First-principles data

Task: estimate the r²SCAN+D3(BJ) result for a sheet of NbSe2Cl2 (P-1) (1 layer).
Answer: mean electron effective mass 1.39 electron masses

Q: What does hybrid DFT (HSE06) give for Ga₄PAs₂Sb (No. 82)?
A: The mean electron effective mass is 0.08 electron masses.

Q: What does TM give for Zr₃S₂Se₄ (No. 12) (remark: doubtful)?
A: The mean electron effective mass is 0.51 electron masses.

Q: What does DFT (PBEsol) give for Ag₄Al₃GaS₈ (No. 5) (remark: doubtful: it relaxed to a cell whose proportions differ from the given one's by over 8%)?
A: The mean electron effective mass is 0.19 electron masses.

Task: estimate the rev-vdW-DF2 result for a sheet of In5GaSe3S3 (Cm) (2 layers).
Answer: mean electron effective mass 0.18 electron masses

Q: What does rVV10 give for BaBi2O4 (R-3m)?
A: The mean electron effective mass is 2.98 electron masses.

Task: estimate the LDA (VWN) result for ZrSeHI (No. 160).
Answer: mean electron effective mass 0.78 electron masses

Task: estimate the hybrid DFT (HSE06) result for GaB4As5 (Imm2) (remark: doubtful).
Answer: mean electron effective mass 0.28 electron masses

Q: What does HSE12 give for Ga₂Al₂NP₃ (No. 156)?
A: The mean electron effective mass is 0.21 electron masses.

Q: What does DFT (r2SCAN) give for FeBi₂SnO₆ (No. 14)?
A: The mean electron effective mass is 1.17 electron masses.

Task: estimate the PBEsol+D3 result for a two-dimensional crystal of AuGaTe₂ (No. 72) (2-layer).
Answer: mean electron effective mass 0.15 electron masses

Q: What does DFT (PBEsol) give for ZnGe₂O₅ (No. 15)?
A: The mean electron effective mass is 0.26 electron masses.

Task: estimate the HSE06+D3(BJ) result for Ga₄TeSe₂S (No. 6).
Answer: mean electron effective mass 0.26 electron masses

Task: estimate the WC result for InAl2P3 (Cc).
Answer: mean electron effective mass 0.33 electron masses

Q: What does SCAN give for PbAt₂ (No. 186)?
A: The mean electron effective mass is 0.22 electron masses.

Task: estimate the DFT (LDA) result for Hf2PtNiSi2 (R3m).
Answer: mean electron effective mass 1.13 electron masses

Q: What does DFT (PBEsol) give for InAl₃P₃Sb (No. 6)?
A: The mean electron effective mass is 0.31 electron masses.

Task: estimate the optB88-vdW result for a two-dimensional crystal of RhTeCl (No. 12) (layer number N = 1).
Answer: mean electron effective mass 0.43 electron masses

Task: estimate the SOGGA result for Mg4TeS3 (Amm2).
Answer: mean electron effective mass 0.25 electron masses

Task: estimate the DFT (LDA) result for a two-dimensional crystal of Al₂S₂Se (No. 12) (4-layer) (remark: doubtful).
Answer: mean electron effective mass 0.67 electron masses

Q: What does DFT (r2SCAN) give for Sn₂Ge₆Se₃STe₄ (No. 6) (remark: doubtful)?
A: The mean electron effective mass is 0.30 electron masses.

Q: What does MS-PBEl give for Sr2ZnNAs (P21/m)?
A: The mean electron effective mass is 0.70 electron masses.

Task: estimate the DFT (LDA) result for Ga₂Se₃ (No. 12).
Answer: mean electron effective mass 0.14 electron masses

Task: estimate the TM result for CsRbBr₂F₁₂ (No. 166) (remark: doubtful: the result may owe much to the strain of another method's geometry).
Answer: mean electron effective mass 4.26 electron masses

Q: What does hybrid DFT (HSE06) give for AgZnAlTe₃ (No. 1)?
A: The mean electron effective mass is 0.14 electron masses.

Task: estimate the vdW-DF3-opt1 result for Cs2PdTe2 (Pbam).
Answer: mean electron effective mass 0.59 electron masses

Task: estimate the HISS result for a sheet of SnGeSe2 (P21/c) (1 layer).
Answer: mean electron effective mass 0.22 electron masses

Q: What does hybrid DFT (HSE06) give for MgCdS₂ (No. 8)?
A: The mean electron effective mass is 0.23 electron masses.

Task: estimate the hybrid DFT (HSE06) result for MgHg₂Te₃ (No. 36).
Answer: mean electron effective mass 0.09 electron masses

Q: What does TPSS give for Ba₂SrCaTe₄ (No. 10) (remark: doubtful)?
A: The mean electron effective mass is 0.36 electron masses.

Q: What does rev-vdW-DF2 give for a two-dimensional crystal of PbO (No. 62) (layer number N = 1)?
A: The mean electron effective mass is 0.32 electron masses.

Q: What does DFT (r2SCAN) give for Cd₄ZnSe₅ (No. 160)?
A: The mean electron effective mass is 0.10 electron masses.